Calculated properties

DFT (PBEsol) run on trigonal Si₂CGe (P3m1), (112̄0) facet, 6.8-Å-thick slab (remark: doubtful: the gap is so narrow that the bands may be crossed or inverted) finished: theoretical band gap = 0.09 eV
DFT (PBEsol) run on monoclinic ordered Ge₀.₁Si₀.₉ (Cm) finished: theoretical band gap = 0.38 eV
r2SCAN meta-GGA run on trigonal In₃P₂As (P3m1), (112̄0) facet, 8.3-Å-thick slab finished: theoretical band gap = 1.52 eV
PW91 run on rhombohedral CdMnSe₂ (R3m) (remark: doubtful: the gap is so narrow that the bands may be crossed or inverted) finished: theoretical band gap = 0.05 eV
DFT (PBEsol) run on cubic osmium diselenide (Pa3̄), (001) facet, 11.9-Å-thick slab (remark: doubtful: the gap is so narrow that the bands may be crossed or inverted) finished: theoretical band gap = 0.14 eV
PBE+D3 run on tetragonal AgO₄I (I4̄2m) (remark: doubtful: the gap is so narrow that the bands may be crossed or inverted) finished: theoretical band gap = 0.12 eV [measured: AgO4I (I41/a): band gap 1.69 eV (direct)]
DFT (PBEsol) run on CdAg3 (Pm-3m) finished: theoretical band gap = 0.00 eV
HSE06@PBE run on trigonal Ga₂AlP₃ (P3m1), (112̄0) facet, 7.7-Å-thick slab finished: theoretical band gap = 1.95 eV
DFT (PBEsol) run on InCl, (001) film, about 9 Å thick, with Au for the outermost In finished: theoretical band gap = 2.62 eV
HSE06 hybrid DFT run on tetragonal GeSc₂Te₄ (I4̄m2), (100) facet, 5.8-Å-thick slab finished: theoretical band gap = 1.33 eV
TPSS run on hexagonal MoCoB (P6̄2m) finished: theoretical band gap = 0.00 eV
HSE06 hybrid DFT run on rhombohedral CdHgSSe (R3m), (112̄0) facet, 6.5-Å-thick slab finished: theoretical band gap = 1.94 eV
HSE06@PBE run on orthorhombic antimony selenoiodide (Pnma) finished: theoretical band gap = 1.95 eV [measured: band gap 1.66 eV (indirect)]
DFT (PBEsol) run on monoclinic titanium orthosilicate (P2/c), (001) facet, 6.7-Å-thick slab finished: theoretical band gap = 1.72 eV
PBE+D3(BJ) run on rhombohedral ordered AlAs₀.₂₅Sb₀.₇₅ (R3m), (112̄0) facet, 6.4-Å-thick slab finished: theoretical band gap = 0.17 eV
PBE0@PBE run on Fe2P-type barium chloride, (101̄0) facet, 20.7-Å-thick slab finished: theoretical band gap = 6.72 eV